Task: estimate the DFT-PBEsol result for LaScGe (space group I4/mmm) (on the lattice of LaScSb) (remark: doubtful: the average over energy may be far from the value at the Fermi level itself, and can even change the other way).
Answer: density of states within about 0.2 eV of the Fermi level 1.416 states/eV per atom

Q: What does WC give for L12-ordered Fe₃Au?
A: The lowest optical phonon at the zone centre (negative if imaginary) is 148.6 cm⁻¹.